DFT results

AuSb2 (#63) / r2SCAN+rVV10 / interband ε2 (0.5 eV) 156 / interband ε2 (0.75 eV) 113 / interband ε2 (1 eV) 82 / interband ε2 (1.25 eV) 57 / interband ε2 (1.5 eV) 37 / interband ε2 (2 eV) 18
BaCuMgTe3 (Cmcm) / r2SCAN+rVV10 / interband ε2 (0.5 eV) 24 / interband ε2 (0.75 eV) 13 / interband ε2 (1 eV) 6.9 / interband ε2 (1.25 eV) 5.3 / interband ε2 (1.5 eV) 2.5 / interband ε2 (2 eV) 0.64